DFT results

With r2SCAN+U+rVV10, we obtain for Cu2Ge3O8 [C2/m, No. 12] a theoretical density of 5.68 g/cm^3 and an energy above the lowest-energy combination of other phases of 64 meV per atom.

With r2SCAN, we obtain for CaPbAlNbO6 [R3, No. 146] a theoretical density of 6.61 g/cm^3, an energy above the lowest-energy combination of other phases of 43 meV per atom and an atomisation energy per atom of 5.98 eV atom⁻¹.

Calculations on Al7Te8I5 [P1, No. 1] with r2SCAN+rVV10 yield a theoretical density of 4.44 g/cm^3, an energy above the lowest-energy combination of other phases of 17 meV per atom and an atomisation energy per atom of 3.28 eV atom⁻¹.

Calculations on Ag2Si2O5 [I4/mcm, No. 140] with r2SCAN yield a theoretical density of 4.00 g/cm^3, an energy above the lowest-energy combination of other phases of 56 meV per atom and an atomisation energy per atom of 5.26 eV atom⁻¹.

With r2SCAN, we obtain for magnesium titanium rhenium nitride (Mg4Ti15ReN20) [P2/m, No. 10] a theoretical density of 5.58 g/cm^3, an energy above the lowest-energy combination of other phases of 44 meV per atom, an atomisation energy per atom of 6.18 eV atom⁻¹ and a total DOS at the Fermi energy of 0.28 per eV per atom.

With r2SCAN, we obtain for Th3As5S [C2/m, No. 12] a theoretical density of 8.56 g/cm^3, an energy above the lowest-energy combination of other phases of -3 meV per atom and a total DOS at the Fermi energy of 0.22 per eV per atom.

Calculations on Sr2BiCuTi2O9 [Cc, No. 9] with r2SCAN yield a theoretical density of 6.37 g/cm^3 and an atomisation energy per atom of 5.56 eV atom⁻¹.

Calculations on intermetallic OsRh2Pt [I4/mmm, No. 139] with r2SCAN yield a theoretical density of 17.39 g/cm^3, an energy above the lowest-energy combination of other phases of 57 meV per atom, an atomisation energy per atom of 6.13 eV atom⁻¹ and a total DOS at the Fermi energy of 0.92 per eV per atom.